First-principles data

Crystal; Case; Method; Remark; Result
amorphous InGaZnO4 with 6.9 OH per nm²; "band of the bend of OH bonded to Ga and W (mixed with the symmetric Ga-O stretch of OH bonded to Ga and W; the 2nd highest in wavenumber of 3 such; one mode per cell) at the reacting site after the step O-WF5* + H2O → O-WF4(OH)* + HF (earlier: WF6 binds at O-H and loses F as HF), 1.2 nm² cell"; PBEsol; "not checked against measurements; one small patch, and a learned potential made the glass; the product may have lower forms; rough, from few k-points"; in-plane IR intensity per cell (x + y) 160 km/mol
(101) surface of α-cristobalite SiO2 with 4.9 Q³ silanols/nm²; "band of the O-H stretch of OH bonded to Si (the higher in wavenumber of 2 such; one mode per cell) at the reacting site after the step O-SiMe3* + Si2Cl6 → O-Si(SiCl3)Cl2* + SiMe3Cl (earlier: SiMe3(NMe2) binds at O-H and loses NMe2 as HNMe2; SiCl3 = trichlorosilyl), cell area 1.6 nm²"; PBEsol; "not checked against measurements; the product may have lower forms; rough, from few k-points"; in-plane IR intensity per cell (x + y) 110 km/mol
AlN(10-10) fully covered with Al–OH and N–H groups (one adsorbate per top-layer Al or N); band of the antisymmetric N-C stretch of CH3 bonded to N (3 modes per cell) at the reacting site after the step O-H* + Hf(NMe2)4 → O-Hf(NMe2)3* + HNMe2, cell area 0.9 nm²; rev-vdW-DF2; "not checked against measurements; the product may have lower forms"; IR intensity per cell with the field normal to the surface 15 km/mol
Rh(111) with no preadsorbed species; band of the symmetric Rh-F stretch of F bonded to three Rh (one mode per cell) at the reacting site before the step F* + BF2* → BF3 (earlier: BF3 dissociates at its bond to F), cell area 1.0 nm²; rev-vdW-DF2; not checked against measurements; IR intensity per cell with the field normal to the surface 4.3 km/mol
Si(001)-2×1 with all other surface sites capped by H; band of the umbrella of GeH3 bonded to Si (one mode per cell) at the reacting site after the step Ge2H6(g) → GeH3* + GeH3* (at the two atoms of one dimer (bare Si and bare Sn)), cell area 2.4 nm²; PBEsol; "not checked against measurements; the product may have lower forms"; IR intensity per cell with the field normal to the surface 110 km/mol
hydroxylated monoclinic HfO2(-111), with 2.3 terminal OH and 2.3 bridging OH per nm²; "band of the Hf-O stretch of O bonded to Hf and Si (mixed with the antisymmetric Hf-O stretch of O bonded to three Hf and Si; one mode per cell) at the reacting site after the step O-H* + SiCl4 → O-SiCl3* + HCl, 1.3 nm² cell"; PBEsol; "not checked against measurements; the product may have lower forms"; IR intensity per cell with the field normal to the surface 13 km/mol
β-Si3N4(0001) surface terminated with 6.0 NH2 and 6.0 NH per nm²; "band of the Hf-N stretch of NH2 bonded to Hf (mixed with the motion of the slab's own bonds; one mode per cell) at the reacting site after the step N-H* + N-Hf(NH2)3* → (N)2Hf(NH2)2* + NH3 (earlier: HfCl4 binds at N-H and loses Cl as HCl, then NH3 replaces the grafted group's Cl with NH2, releasing HCl (three times)), cell area 1.5 nm²"; PBEsol; "not checked against measurements; the product may have lower forms; less sure, as it couples to atoms that were held; rough, from few k-points"; in-plane IR intensity per cell (x + y) 44 km/mol
Ge(001)-2×1 with all other surface sites capped by H; band of the rock of GeH3 bonded to Ge (2 modes per cell) at the reacting site before the step GeH3* → GeH* + H2(g) (at the two atoms of one dimer (Ge-GeH3 and Ge-H)), cell area 2.6 nm²; PBEsol; not checked against measurements; IR intensity per cell with the field normal to the surface 0.5 km/mol
zincblende ZnS(110) surface with one H2S adsorbed per surface Zn atom and 1/3 of the molecules dissociated to SH + H; "band of the rock of SH2 bonded to Zn (mixed with the wag of SH2 bonded to Zn; the higher in wavenumber of 2 such; one mode per cell) at the reacting site before the step S-H* + HfCl4 → S-HfCl3* + HCl, cell area 1.2 nm²"; r²SCAN+rVV10; not checked against measurements; IR intensity per cell with the field normal to the surface 0.0 km/mol
Ru(0001) with no preadsorbed species; "band of the skeletal bend at CH bonded to two C and Ru (mixed with the Ru-C stretch of CH bonded to two C and Ru; the lower in wavenumber of 2 such; 2 modes per cell) at the reacting site before the step C5H5* + H* → CpH (earlier: CpH dissociates at a bond to H), cell area 1.0 nm²"; rev-vdW-DF2; not checked against measurements; IR intensity per cell with the field normal to the surface 0.1 km/mol
hydroxylated alpha-Al2O3 (0001) carrying 15.3 × 10¹⁴ bridging OH/cm²; band of the O-H stretch of OH bonded to two Al (one mode per cell) at the reacting site after the step O-H* + RuCp2 → O-Ru(C5H5)* + CpH, cell area 1.4 nm²; rev-vdW-DF2; "not checked against measurements; the product may have lower forms"; IR intensity per cell with the field normal to the surface 5.7 km/mol
bare (10-10) facet of GaN; "band of the antisymmetric Ga-N stretch of N bonded to three Ga and Hf (mixed with the symmetric Hf-N stretch of N bonded to three Ga and Hf; the highest in wavenumber of 3 such; one mode per cell) at the reacting site after the step Hf(NMe2)4 → Hf(NMe2)3* + NMe2*, cell area 1.0 nm²"; PBEsol; "not checked against measurements; the product may have lower forms; rough, from few k-points"; in-plane IR intensity per cell (x + y) 330 km/mol
Al(111) with no preadsorbed species; band of the symmetric N-C stretch of CH3 bonded to N (4 modes per cell) at the reacting site after the step Hf(NMe2)4 → Hf(NMe2)3* + NMe2*, cell area 1.1 nm²; r²SCAN+rVV10; "not checked against measurements; the product may have lower forms"; IR intensity per cell with the field normal to the surface 64 km/mol
W(110) with no preadsorbed species; "band of the Mo-O stretch of O bonded to Mo and W (mixed with the W-O stretch of O bonded to Mo and W; one mode per cell) at the reacting site after the step MoO2Cl2 → MoO2Cl* + Cl*, cell area 1.1 nm²"; PBEsol; "not checked against measurements; the product may have lower forms"; IR intensity per cell with the field normal to the surface 2.6 km/mol
bare Ir(111); band of the antisymmetric Co-C stretch of CH bonded to two C and Co (2 modes per cell) at the reacting site after the step CoCp(CO)2 → Co(C5H5)(CO)* + CO*, 1.0 nm² cell; r²SCAN+rVV10; "not checked against measurements; the product may have lower forms"; IR intensity per cell with the field normal to the surface 1.0 km/mol
Mo(110) with no preadsorbed species; "band of the twist of CH2 bonded to C and three Mo (mixed with the rock of CH3 bonded to C; antisymmetric deformation of CH3 bonded to C; one mode per cell) at the reacting site before the step Et* + H* → C2H6 (earlier: C2H6 dissociates at a bond to H), cell area 1.1 nm²"; rev-vdW-DF2; not checked against measurements; IR intensity per cell with the field normal to the surface 0.4 km/mol